DFT results

CdSe (space group Fm3̄m, #225), substitutional As impurity at the Se site, sublattice concentration 1/27 by DFT-PBEsol → substitution energy 1.59 eV
Li₂MgSe₄Si (space group I4̄2m, #121) by DFT (LDA) → calculated VBM–CBM gap 2.30 eV
KDP-type AsH₆NO₄, substitutional C impurity at the N site, sublattice concentration 1/4 by MACE-MPA-0 (machine-learned potential) (remark: doubtful: the cell's symmetry or starting geometry may have kept it from a lower structure) → substitution energy 2.93 eV
AgSn₃Zr₅ (space group P6₃/mcm, #193), neutral Ag monovacancy, 36-atom supercell by DFT-HSE06 → electronic density of states near the Fermi level (within about 0.4 eV) 0.559 states/eV per atom